RPBE//rev-vdW-DF2 predicts that SiH2Br2 bound to the silicon-terminated (10-11) face of hexagonal-phase MoSi2 (remark: the same calculation in rev-vdW-DF2 missed its lab check) has an adsorption energy (negative if bound) of 0.21 eV and a formation energy (against HBr(g), SiH4(g) and H2(g)) of -1.17 eV.
HSE06 on r2SCAN geometries gives an O atom (bonded to 3 In; 2.51 Å from the defect) at interstitial H (charge +1; as a hydroxyl; nearest metals In at 2.6 Å, In at 2.7 Å, Zn at 2.9 Å, In at 2.9 Å and In at 3.1 Å) in In-Ga-Zn oxide (amorphous, 3:1:1 metal atomic ratio) (remark: such values missed their lab check; a learned potential made the glass) a quadrupole coupling C_Q of ¹⁷O of 4.94 MHz.
transition-state theory on r2SCAN+rVV10 predicts that the reaction SiH3CH3(g) → SiH2CH3* + H* (dissociative adsorption) at the two atoms of one dimer (bare Si and bare Si) on clean Si(001)-2×1, with one C atom just under the site (2.36 nm² cell) (remark: this method missed its lab check on barriers) has a log10 of the rate of crossing the barrier in s⁻¹ (from the gas at 1 Torr, per free site, 400 °C) of 3.4, a log10 of the rate of crossing the barrier in s⁻¹ (from the gas at 1 Torr, per free site, 600 °C) of 3.1, a log10 of the rate of crossing the barrier in s⁻¹ (from the gas at 1 Torr, per free site, 800 °C) of 2.9, a log10 of the rate of crossing the barrier in s⁻¹ (from the gas at 1 Torr, per free site, 1000 °C) of 2.8, a log10 of the rate constant of crossing the barrier in s⁻¹ (from the adsorbed state, 400 °C) of 9.8 and a log10 of the rate constant of crossing the barrier in s⁻¹ (from the adsorbed state, 600 °C) of 10.3.
LDA on r2SCAN+rVV10 geometries gives the 180° DW on (21-30) in wurtzite-type AlP (at -3% biaxial strain transverse to the polar axis, IDB* domain wall, kink-to-kink distance 2½ cells, step carried by the kinks already present) (remark: not checked against measurements) a wall energy of 290.8 mJ/m² and a barrier for the whole wall to move one step of 186.7 mJ/m².
RPBE//rev-vdW-DF2 predicts that an adlayer of atomic Ta on Al-terminated Al3Ta(110) (1.4 nm² cell) (remark: not checked against measurements; lies above a mixture of thinner and denser layers in rev-vdW-DF2) has a mean formation energy per adsorbate (15.8 per nm², against Ta(s)) of 0.66 eV.
PBEsol ΔSCF on r2SCAN geometries predicts that the (Hf_Si + P_Si) complex in alpha-quartz O2Si (space group No. 154) (charge +1, atom: P with 4 O at 1.51 to 1.54 Å, part of the defect) (remark: such values missed their lab check, which had only other elements) has a core-level P 2p binding-energy shift (relative to P on Si's site at charge +1) of -0.37 eV.
r2SCAN+rVV10 predicts that monoclinic Hf0.5Zr0.5O2 of space group P21/c doped with La (12.5% of cation sites) and Ce (6.25% of cation sites), compensated by vacancies on 3.12% of O sites (cell and ions relaxed to zero stress, single Hf13Zr13La4Ce2O62 SQS cell) has a mean static permittivity (at fixed strain) of 20.7, a lowest principal static permittivity (at fixed strain) of 18.0, a middle principal static permittivity (at fixed strain) of 21.3 and a highest principal static permittivity (at fixed strain) of 23.0.
scalar-relativistic r2SCAN predicts that an isolated pair of neutral C and Mo atoms (lowest electronic state found, head-on collision, by centre-of-mass energy) (remark: not checked against measurements) has a distance of closest approach (at 1000 eV) of 0.4003 Å and a distance of closest approach (at 3000 eV) of 0.2562 Å.